DFT results

Cs4As2O5 (space group Cm)
functional: r2SCAN+rVV10
occupation n_5p per Cs atom: 5.9
centre of gravity of the occupied Cs 5p states with respect to the top of the valence band: -7.96 eV
occupation n_4s per As atom: 1.2
centre of gravity of the occupied As 4s states with respect to the top of the valence band: -7.26 eV
occupation n_4p per As atom: 1.9
centre of gravity of the occupied As 4p states with respect to the top of the valence band: -3.58 eV

CuNbS3 (space group Cmcm)
functional: r²SCAN
atomic volume: 17 Å^3/atom